PBEsol run on NiHgAl4 (R-3m) finished: lattice constant a = 4.134 Å, lattice constant c = 21.03 Å, density = 5.878 g/cm³, mean distance to the nearest neighbour = 2.433 Å, shortest distance between two atoms = 2.327 Å
PBEsol run on GeSi2N4 (Imma), V_{Ge}^0, 28-site supercell finished: mean outward shift of the defect site's first shell of neighbours = 0.084 Å, largest shift of a host atom = 0.096 Å
LDA run on MnRhP4 (P2/m), (110)-oriented surface, 7.3 Å thick (remark: doubtful) finished: mean distance to the nearest neighbour = 2.196 Å, distance between the film's outermost nuclei = 5.542 Å, shortest distance between two atoms = 2.144 Å
r²SCAN run on Ga3N2As (P3m1), Si_{N} (site 1 of 2), sublattice concentration 1/8 finished: lattice constant a = 3.482 Å, lattice constant c = 8.853 Å, mean distance from the doped site to its 4 nearest neighbours = 2.278 Å, change in volume per atom = 4.868 %
PBE run on scandium aluminate (R3c), Sc_{Al}^0, 40-site supercell finished: mean outward shift of the defect site's first shell of neighbours = 0.119 Å, largest shift of a host atom = 0.141 Å
LDA run on CdBiS2Cl (Pnma), (001)-oriented surface, 18.8 Å thick (remark: doubtful: it includes the strain energy of another functional's geometry) finished: surface energy = 0.56 J/m²
CHGNet 0.3.0 (machine-learned potential) run on zirconia (P42/nmc), (100)-oriented surface, 7.2 Å thick finished: surface energy = 0.71 J/m² [experimental value: ZrO2 (tetragonal, P42/nmc): mean surface energy = 0.9 J/m² (powder, nanostructure, surface enthalpy, nanocrystalline, area from XRD crystallite size, oxide melt solution calorimetry)]
PBEsol run on ordered Zr0.5Ti0.5GeSi (C2), (100)-oriented surface, 6.5 Å thick finished: density of states within about 0.2 eV of the Fermi level = 0.570 states/eV per atom